Calculated properties

| Crystal | System | Functional | Remark | Result |
|---|---|---|---|---|
| α-cristobalite SiO2(101) with 4.9 single silanols per nm² | surface O atom (bonded to H and Si, and to Sc of the adsorbate; 0.2 Å above the adsorbate-free surface's top heavy atom) beside intact adsorbed ScCp3, coverage 0.61 per nm² | r2SCAN+rVV10 | partly dissociated, with a bond stretched by over 18% | internuclear distance of the oxygen-hydrogen bond 0.97 Å; internuclear distance of the oxygen-silicon bond 1.65 Å; bond length between surface O and adsorbate Sc 2.34 Å |
| hydroxylated (-111) surface of monoclinic HfO2 with 2.3 terminal and 2.3 bridging OH groups per nm² | surface O atom (bonded to H and Hf, and to Hf of the adsorbate; 0.1 Å above the adsorbate-free surface's top heavy atom) beside the adsorbed product of the step O-H* + HfCl4 → O-HfCl3* + HCl, adsorbed at a surface density of 0.76 × 10¹⁴ per cm² | r2SCAN+rVV10 | the product may have lower forms | internuclear distance of the oxygen-hydrogen bond 0.96 Å; internuclear distance of the oxygen-hafnium bond 2.15 Å; bond length between surface O and adsorbate Hf 2.05 Å |
| hydroxylated α-Al2O3(0001), with 15.3 bridging OH per nm² | O atom (in a molecule with no bond to the surface; bonded to H and C; accepting an H bond from O, donating an H bond to O) of intact adsorbed hexafluoroacetylacetone (enol), coverage 0.73 per nm² | r2SCAN+rVV10 | at best metastable, as a reacted form is lower | internuclear distance of the oxygen-hydrogen bond 1.01 Å; internuclear distance of the oxygen-carbon bond 1.31 Å; hydrogen-bond distance to the H of the donor O–H group 2.24 Å; H···O distance of the donated hydrogen bond 1.65 Å; height z (z = 0 at the top heavy atom of the adsorbate-free surface) 2.8 Å |